DFT results

Crystal	Space group	Functional	Polycrystalline transverse sound velocity [km/s]	Elastic Debye temperature θ$_{D}$ [K]
Rb$_{3}$TlSi$_{2}$Se$_{6}$	No. 1	GGA-PBEsol	1.180	123.8
Co6Zn3SiGe2	Cmmm	MACE-MPA-0 (machine-learned potential)	2.883	424.5
Sr4Au4Bi3Sb	P-43m	MACE-MPA-0 (machine-learned potential)	1.255	134.5
MgZnGeO$_{4}$	No. 74	GGA-PBEsol	3.939	600.6
In3Al4Sb7	R3m	GGA-PBEsol	2.257	237.3
SnSi$_{3}$	No. 42	r²SCAN	3.455	392.8
BaSr$_{5}$Ga$_{6}$	No. 8	GGA-PBEsol	1.926	197.3
Co$_{3}$IrNi	No. 8	PET-OMat-S (machine-learned potential)	2.852	413.9